Calculated properties

| Compound | Space group | Case | Functional | Total energy per atom referenced to zero strain [meV/atom] | Half-trace of the in-plane stress tensor (compression negative) [GPa] |
|---|---|---|---|---|---|
| MgHg7S4Se4 | P3m1 | +2.4% biaxial strain in the (11-20) plane | PET-OMat-S (machine-learned potential) | 6.755 | 1.581 |
| Zn6STe5 | P3m1 | +3% biaxial strain in the (10-10) plane | DFT (r2SCAN) | 14.38 | 2.785 |